Ga₃AsS₃ in No. 8 | HSE06 | computed band gap 1.8 eV
GdPdH₄ in No. 63 | HSE06 | computed band gap 0.0 eV
C₄H₅N₃O₄S in No. 14 | HSE06 | computed band gap 4.1 eV
FeAlO₃ in No. 148 | HSE06 | computed band gap 3.5 eV
Ba₂Zn₂Sb₂O in No. 194 | HSE06 | computed band gap 1.1 eV
YbHgSn in No. 186 | r2SCAN | computed band gap 0.0 eV
Cu₂NiSnS₄ in No. 1 | r2SCAN | computed band gap 0.0 eV [measured: Cu2NiSnS4 (phase not stated): optical gap 1.35 eV (direct, Cu-rich and Ni-poor film, Tauc plot)]
C₁₅H₁₆N₂O₃S in No. 2 | HSE06 | computed band gap 3.7 eV